Calculated properties

When Ca3MnCo2Ru3P6 (space group F222) is calculated with SOGGA11, the D(E) averaged from about 0.4 eV below to about 0.4 eV above EF is 0.453 states/eV per atom.
When the (010) surface of Ca3Al2Si2 (space group Immm) (8.9 Å film) is calculated with PBEsol (remark: doubtful), the D(E) averaged from about 0.2 eV below to about 0.2 eV above EF is 0.538 states/eV per atom.
We ran HSE03+SOC on the (11-20) Cd2ZnS2Te surface (space group P3m1) (4.1 Å thick film) and found that its computed energy band gap is 2.88 eV.
We ran r²SCAN on a film with its surfaces parallel to the (110) planes of MgYAuCu (roughly 7 Å in thickness, outermost Au sites occupied by Pd) (remark: doubtful) and found that its vacuum work function is 3.37 eV.